## Rh2O3(II)-type Ga2O3, hole-type charge carriers
r2SCAN with spin–orbit coupling results
peak relaxation-time-normalized power factor at room temperature: 38 ×10¹⁰ W/(m K² s)
peak relaxation-time-normalized power factor at 600 K: 46 ×10¹⁰ W/(m K² s)
peak relaxation-time-normalized power factor at 900 K: 46 ×10¹⁰ W/(m K² s)

## Mg3In2F8 (space group C2/m), conduction electrons
HSE06 with spin–orbit coupling results
peak relaxation-time-normalized power factor at room temperature: 13 ×10¹⁰ W/(m K² s)
peak relaxation-time-normalized power factor at 600 K: 35 ×10¹⁰ W/(m K² s)
peak relaxation-time-normalized power factor at 900 K: 55 ×10¹⁰ W/(m K² s)

## SrAl2Ge2 (space group P-3m1), conduction electrons
HSE06 with spin–orbit coupling results
largest ratio of power factor to scattering time at room temperature with a thermopower of at least 100 μV/K in magnitude: 11 ×10¹⁰ W/(m K² s)
largest ratio of power factor to scattering time at 600 K with a thermopower of at least 100 μV/K in magnitude: 40 ×10¹⁰ W/(m K² s)

## Ba3B2N4 (space group P212121), hole-type charge carriers
HSE06 with spin–orbit coupling results
remark: The holes are so heavy that they may hop rather than move in bands, which the calculation assumes
peak relaxation-time-normalized power factor at room temperature: 9.3 ×10¹⁰ W/(m K² s)
peak relaxation-time-normalized power factor at 600 K: 11 ×10¹⁰ W/(m K² s)
peak relaxation-time-normalized power factor at 900 K: 11 ×10¹⁰ W/(m K² s)

## Cu2AlBSe4 (space group I-4), hole-type charge carriers
HSE06 with spin–orbit coupling results
largest ratio of power factor to scattering time at room temperature with a thermopower of at least 100 μV/K in magnitude: 9.5 ×10¹⁰ W/(m K² s)

## kesterite-type Cu2ZnSnS4, hole-type charge carriers
r2SCAN with spin–orbit coupling results
remark: The undoped crystal's own electrons and holes change the coefficient by 10 μV/K or more up to 10¹⁸ per cm³ at 600 K and up to 10¹⁹ at 900 K, and the second set's often at heavier doping and lower temperature too. Those values, of which some even have their sign reversed, hang on the gap, and on giving electrons and holes the same relaxation time. r2SCAN usually makes a gap too narrow. HSE06 gives these bands a gap of 1.32 eV
peak relaxation-time-normalized power factor at room temperature: 17 ×10¹⁰ W/(m K² s)
peak relaxation-time-normalized power factor at 600 K: 46 ×10¹⁰ W/(m K² s)
peak relaxation-time-normalized power factor at 900 K: 69 ×10¹⁰ W/(m K² s)

## La2MoO6 (space group I41/acd), hole-type charge carriers
r2SCAN with spin–orbit coupling results
peak relaxation-time-normalized power factor at room temperature: 26 ×10¹⁰ W/(m K² s)
peak relaxation-time-normalized power factor at 600 K: 33 ×10¹⁰ W/(m K² s)
peak relaxation-time-normalized power factor at 900 K: 32 ×10¹⁰ W/(m K² s)

## LuScO3 (space group P63/mmc), conduction electrons
HSE06 with spin–orbit coupling results
peak relaxation-time-normalized power factor at room temperature: 19 ×10¹⁰ W/(m K² s)
peak relaxation-time-normalized power factor at 600 K: 39 ×10¹⁰ W/(m K² s)
peak relaxation-time-normalized power factor at 900 K: 57 ×10¹⁰ W/(m K² s)

## OsSi2 (space group C2/m), conduction electrons
HSE06 with spin–orbit coupling results
peak relaxation-time-normalized power factor at room temperature: 7.5 ×10¹⁰ W/(m K² s)
peak relaxation-time-normalized power factor at 600 K: 20 ×10¹⁰ W/(m K² s)
peak relaxation-time-normalized power factor at 900 K: 34 ×10¹⁰ W/(m K² s)

## Cu2GaBS4 (space group I-4), hole-type charge carriers
HSE06 with spin–orbit coupling results
peak relaxation-time-normalized power factor at room temperature: 23 ×10¹⁰ W/(m K² s)
peak relaxation-time-normalized power factor at 600 K: 56 ×10¹⁰ W/(m K² s)
peak relaxation-time-normalized power factor at 900 K: 73 ×10¹⁰ W/(m K² s)

## double perovskite Ba2ScTaO6 (space group Fm-3m), holes
r2SCAN with spin–orbit coupling results
peak relaxation-time-normalized power factor at room temperature: 36 ×10¹⁰ W/(m K² s)
peak relaxation-time-normalized power factor at 600 K: 65 ×10¹⁰ W/(m K² s)
peak relaxation-time-normalized power factor at 900 K: 79 ×10¹⁰ W/(m K² s)

## BaBiO(BO3) (space group Pnma), conduction electrons
r2SCAN with spin–orbit coupling results
peak relaxation-time-normalized power factor at room temperature: 15 ×10¹⁰ W/(m K² s)
peak relaxation-time-normalized power factor at 600 K: 33 ×10¹⁰ W/(m K² s)
peak relaxation-time-normalized power factor at 900 K: 43 ×10¹⁰ W/(m K² s)

## Ac2O3 (space group P-3m1), holes
r2SCAN with spin–orbit coupling results
peak relaxation-time-normalized power factor at room temperature: 29 ×10¹⁰ W/(m K² s)
peak relaxation-time-normalized power factor at 600 K: 43 ×10¹⁰ W/(m K² s)
peak relaxation-time-normalized power factor at 900 K: 46 ×10¹⁰ W/(m K² s)

## CaCl2-type CaBr2, hole-type charge carriers
HSE06 with spin–orbit coupling results
peak relaxation-time-normalized power factor at room temperature: 5.6 ×10¹⁰ W/(m K² s)
peak relaxation-time-normalized power factor at 600 K: 18 ×10¹⁰ W/(m K² s)
peak relaxation-time-normalized power factor at 900 K: 27 ×10¹⁰ W/(m K² s)

## BaSr2(AsO4)2 (space group R-3m), conduction electrons
HSE06 with spin–orbit coupling results
peak relaxation-time-normalized power factor at room temperature: 2.6 ×10¹⁰ W/(m K² s)
peak relaxation-time-normalized power factor at 600 K: 7.3 ×10¹⁰ W/(m K² s)
peak relaxation-time-normalized power factor at 900 K: 13 ×10¹⁰ W/(m K² s)

## cubic Na3PSe4 (space group I-43m), holes
HSE06 with spin–orbit coupling results
peak relaxation-time-normalized power factor at room temperature: 7.1 ×10¹⁰ W/(m K² s)
peak relaxation-time-normalized power factor at 600 K: 22 ×10¹⁰ W/(m K² s)
peak relaxation-time-normalized power factor at 900 K: 41 ×10¹⁰ W/(m K² s)

## Ca3Ga2N4 (space group C2/c), holes
HSE06 with spin–orbit coupling results
largest ratio of power factor to scattering time at 600 K with a thermopower of at least 100 μV/K in magnitude: 15 ×10¹⁰ W/(m K² s)

## InSe3 (space group P1), conduction electrons
r2SCAN with spin–orbit coupling results
remark: The undoped crystal's own electrons and holes change the coefficient by 10 μV/K or more up to 10¹⁸ per cm³ at 900 K, and the second set's often at heavier doping and lower temperature too. Those values hang on the gap, and on giving electrons and holes the same relaxation time. r2SCAN usually makes a gap too narrow. HSE06 gives these bands a gap of 1.37 eV
peak relaxation-time-normalized power factor at room temperature: 5.8 ×10¹⁰ W/(m K² s)
peak relaxation-time-normalized power factor at 600 K: 17 ×10¹⁰ W/(m K² s)
peak relaxation-time-normalized power factor at 900 K: 27 ×10¹⁰ W/(m K² s)

## Cu2ZnSnSe3S (space group Cm), conduction electrons
r2SCAN with spin–orbit coupling results
remark: The undoped crystal's own electrons and holes change the coefficient by 10 μV/K or more up to 10¹⁸ per cm³ at 300 K, up to 10¹⁹ at 600 K and up to 10¹⁹ at 900 K, and the second set's often at heavier doping and lower temperature too. Those values hang on the gap, and on giving electrons and holes the same relaxation time. r2SCAN usually makes a gap too narrow. HSE06 gives these bands a gap of 0.68 eV
peak relaxation-time-normalized power factor at room temperature: 3.8 ×10¹⁰ W/(m K² s)
peak relaxation-time-normalized power factor at 600 K: 12 ×10¹⁰ W/(m K² s)
peak relaxation-time-normalized power factor at 900 K: 23 ×10¹⁰ W/(m K² s)

## AgHgSBr (space group Pmma), conduction electrons
HSE06 with spin–orbit coupling results
peak relaxation-time-normalized power factor at room temperature: 2.4 ×10¹⁰ W/(m K² s)
peak relaxation-time-normalized power factor at 600 K: 6.5 ×10¹⁰ W/(m K² s)
peak relaxation-time-normalized power factor at 900 K: 12 ×10¹⁰ W/(m K² s)

## RbSbO2 (space group C2/c), hole-type charge carriers
HSE06 with spin–orbit coupling results
peak relaxation-time-normalized power factor at room temperature: 20 ×10¹⁰ W/(m K² s)
peak relaxation-time-normalized power factor at 600 K: 31 ×10¹⁰ W/(m K² s)
peak relaxation-time-normalized power factor at 900 K: 38 ×10¹⁰ W/(m K² s)

## YIrSi3 (space group I4mm), hole-type charge carriers
r2SCAN with spin–orbit coupling results
remark: The undoped crystal's own electrons and holes change the coefficient by 10 μV/K or more up to 10²¹ per cm³ at 300 K, up to 10²¹ at 600 K and up to 10²¹ at 900 K, and the second set's often at heavier doping and lower temperature too. Those values hang on the overlap, and on giving electrons and holes the same relaxation time. HSE06 gives these bands no gap
peak relaxation-time-normalized power factor at room temperature: 0.14 ×10¹⁰ W/(m K² s)
peak relaxation-time-normalized power factor at 600 K: 0.44 ×10¹⁰ W/(m K² s)
peak relaxation-time-normalized power factor at 900 K: 0.81 ×10¹⁰ W/(m K² s)

## K3LiP2O7 (space group C2221), hole-type charge carriers
HSE06 with spin–orbit coupling results
remark: The holes are so heavy that they may hop rather than move in bands, which the calculation assumes
peak relaxation-time-normalized power factor at room temperature: 6.0 ×10¹⁰ W/(m K² s)
peak relaxation-time-normalized power factor at 600 K: 5.7 ×10¹⁰ W/(m K² s)
peak relaxation-time-normalized power factor at 900 K: 4.9 ×10¹⁰ W/(m K² s)

## irarsite (IrAsS) (space group P213), conduction electrons
r2SCAN with spin–orbit coupling results
largest ratio of power factor to scattering time at room temperature with a thermopower of at least 100 μV/K in magnitude: 2.8 ×10¹⁰ W/(m K² s)